Calculated properties

BaZnCu in P-6m2, lattice parameters set to BaAuCu values by BLYP => DOS near E<sub>F</sub> (about ±0.2 eV) 0.670 states/eV per atom, mean carrier speed at the Fermi energy 5.471 10⁵ m/s
ordered ScSe<sub>0.5</sub>S<sub>0.5</sub> in R3m by LDA => DOS near E<sub>F</sub> (about ±0.2 eV) 0.208 states/eV per atom, mean carrier speed at the Fermi energy 2.880 10⁵ m/s
WNiSi<sub>2</sub> in Cm by r2SCAN => DOS near E<sub>F</sub> (about ±0.2 eV) 0.407 states/eV per atom, mean carrier speed at the Fermi energy 4.004 10⁵ m/s, Drude plasma energy ħω_p averaged over directions 4.028 eV, ρ<sub>0λ</sub> averaged over transport directions 14.85 10⁻¹⁶ Ω m²
MnCuZn<sub>6</sub> in P4/mmm by r2SCAN => DOS near E<sub>F</sub> (about ±0.2 eV) 0.267 states/eV per atom, spin polarisation of the electronic states near the Fermi level -23.89 %, largest single-site spin moment (m<sub>max</sub>) 3.657 Bohr magnetons
V<sub>2</sub>PtS<sub>2</sub>Se<sub>4</sub> in P3m1 by LDA => DOS near E<sub>F</sub> (about ±0.2 eV) 0.525 states/eV per atom, spin polarisation of the electronic states near the Fermi level 54.66 %, largest single-site spin moment (m<sub>max</sub>) 1.130 Bohr magnetons
BaPt<sub>3</sub>Ag<sub>2</sub> in P6/mmm by vdW-DF2 => DOS near E<sub>F</sub> (about ±0.2 eV) 0.354 states/eV per atom
ZnSnAs<sub>2</sub> in R3m by MS-PBEl => DOS near E<sub>F</sub> (about ±0.2 eV) 0.054 states/eV per atom
TaMoW<sub>2</sub> in Fm-3m, lattice parameters set to TaNbW<sub>2</sub> values by LDA => DOS near E<sub>F</sub> (about ±0.2 eV) 0.417 states/eV per atom
NbMo<sub>3</sub>CN<sub>3</sub> in P3m1 by AM05 => DOS near E<sub>F</sub> (about ±0.2 eV) 0.326 states/eV per atom
CuAu2PdIn in P3m1 by BEEF-vdW (remark: doubtful: this method may have relaxed the cell to another structure than the given one) => DOS near E<sub>F</sub> (about ±0.2 eV) 0.406 states/eV per atom
GaSb in R-3m, uniaxial [0001] strain of +2%, laterally clamped by PBEsol => DOS near E<sub>F</sub> (about ±0.2 eV) 0.060 states/eV per atom, E(ε) − E(0) 3.522 meV atom⁻¹, σ (uniaxial, tension positive) 1.920 GPa
HfTiMoCo in P4mm, on the lattice of HfTiMoPt by PBEsol => DOS near E<sub>F</sub> (about ±0.2 eV) 0.984 states/eV per atom, mean carrier speed at the Fermi energy 3.146 10⁵ m/s, spin polarisation of the electronic states near the Fermi level -7.24 %, largest single-site spin moment (m<sub>max</sub>) 0.563 Bohr magnetons
MnNiP<sub>4</sub> in P2/m by AM05 => DOS near E<sub>F</sub> (about ±0.2 eV) 0.179 states/eV per atom
ZrCu<sub>2</sub>Zn in Fm-3m by PBEsol => DOS near E<sub>F</sub> (about ±0.2 eV) 0.337 states/eV per atom, mean carrier speed at the Fermi energy 5.583 10⁵ m/s
SrAuZn2Ga in Imm2, on the lattice of SrCuZn2Ga by r²SCAN+SOC => DOS near E<sub>F</sub> (about ±0.2 eV) 0.432 states/eV per atom
Si<sub>4</sub>C<sub>3</sub>Ge in P-43m by HSE06 (remark: doubtful: the k-mesh, or the interpolation on it, may be too coarse) => DOS near E<sub>F</sub> (about ±0.2 eV) 0.059 states/eV per atom
NbTi2AlB in P4/mmm, on the lattice of HfTi2AlB by PBEsol => DOS near E<sub>F</sub> (about ±0.2 eV) 0.679 states/eV per atom
YAuAg in Cmcm by PBEsol => DOS near E<sub>F</sub> (about ±0.2 eV) 0.576 states/eV per atom, arithmetic mean of the Voigt and Reuss shear moduli 33.47 GPa, Young's modulus E in the Hill approximation 90.49 GPa, Drude plasma energy ħω_p averaged over directions 4.593 eV, ρ<sub>0λ</sub> averaged over transport directions 13.84 10⁻¹⁶ Ω m², Voigt-Reuss-Hill Poisson ratio ν<sub>VRH</sub> 0.352
CuHgAs in P6<sub>3</sub>mc by HSEsol (remark: doubtful: it relaxed to a cell whose proportions differ from the given one's by over 8%) => DOS near E<sub>F</sub> (about ±0.2 eV) 0.168 states/eV per atom
TaMn<sub>4</sub>Ru in F-43m, biaxially strained by +2% in the (111) plane, cell otherwise fixed by PBEsol => DOS near E<sub>F</sub> (about ±0.2 eV) 1.016 states/eV per atom, E(ε) − E(0) 19.87 meV atom⁻¹, mean in-plane stress σ<sub>∥</sub> (positive = tensile) 12.58 GPa
Ti<sub>2</sub>MnRu in Fm-3m by r2SCAN (remark: doubtful) => DOS near E<sub>F</sub> (about ±0.2 eV) 0.643 states/eV per atom, mean carrier speed at the Fermi energy 4.059 10⁵ m/s, spin polarisation of the electronic states near the Fermi level -68.95 %, largest single-site spin moment (m<sub>max</sub>) 1.826 Bohr magnetons
AlB3As4 in R3m, at 4 GPa by TPSS => DOS near E<sub>F</sub> (about ±0.2 eV) 0.053 states/eV per atom
Sr<sub>4</sub>ZnAu in P4/mmm by LAK => DOS near E<sub>F</sub> (about ±0.2 eV) 1.321 states/eV per atom
TiRh5 in Cmmm by HSE06 => DOS near E<sub>F</sub> (about ±0.2 eV) 0.692 states/eV per atom, arithmetic mean of the Voigt and Reuss shear moduli 147.3 GPa, Young's modulus E in the Hill approximation 373.5 GPa, Voigt-Reuss-Hill Poisson ratio ν<sub>VRH</sub> 0.268, longitudinal wave velocity of the polycrystalline aggregate 6.394 km/s, shear sound speed (polycrystalline) 3.601 km/s
YCo<sub>2</sub>P<sub>2</sub> in I4/mmm, biaxially strained by -2.4% in the (100) plane, cell otherwise fixed by revTPSS => DOS near E<sub>F</sub> (about ±0.2 eV) 0.384 states/eV per atom, spin polarisation of the electronic states near the Fermi level 0.99 %, largest single-site spin moment (m<sub>max</sub>) 0.652 Bohr magnetons
SrMgPd2Ga in I-4m2 by rVV10 => DOS near E<sub>F</sub> (about ±0.2 eV) 0.475 states/eV per atom
Zr<sub>3</sub>WN<sub>4</sub> in Pmm2 by PBEsol => DOS near E<sub>F</sub> (about ±0.2 eV) 0.388 states/eV per atom, arithmetic mean of the Voigt and Reuss shear moduli 162.2 GPa, Young's modulus E in the Hill approximation 410.9 GPa, Voigt-Reuss-Hill Poisson ratio ν<sub>VRH</sub> 0.266, longitudinal wave velocity of the polycrystalline aggregate 7.314 km/s, shear sound speed (polycrystalline) 4.128 km/s
L12 TaRh<sub>3</sub>, strained +6.75% in shear between [110] and [001] by PBEsol => DOS near E<sub>F</sub> (about ±0.2 eV) 0.537 states/eV per atom, mean carrier speed at the Fermi energy 5.248 10⁵ m/s, E(ε) − E(0) 42.83 meV atom⁻¹, shear component of the stress tensor 14.25 GPa
Ag<sub>3</sub>ZnAl<sub>6</sub> in P-3m1 by r2SCAN (remark: doubtful) => DOS near E<sub>F</sub> (about ±0.2 eV) 0.279 states/eV per atom
CaLaIn<sub>4</sub> in Imm2, uniaxial [100] strain of -3%, laterally clamped by HSE06 => DOS near E<sub>F</sub> (about ±0.2 eV) 0.428 states/eV per atom, E(ε) − E(0) 7.813 meV atom⁻¹, σ (uniaxial, tension positive) -3.121 GPa
Mg<sub>4</sub>AuGa in I422, lattice parameters set to Mg<sub>4</sub>CuGa values by vdW-DF3-opt1 => DOS near E<sub>F</sub> (about ±0.2 eV) 0.384 states/eV per atom
MgRhPtAu in Pmmm by PBEsol => DOS near E<sub>F</sub> (about ±0.2 eV) 0.989 states/eV per atom, mean carrier speed at the Fermi energy 3.693 10⁵ m/s, arithmetic mean of the Voigt and Reuss shear moduli 67.90 GPa, Young's modulus E in the Hill approximation 181.0 GPa, Voigt-Reuss-Hill Poisson ratio ν<sub>VRH</sub> 0.333, longitudinal wave velocity of the polycrystalline aggregate 4.371 km/s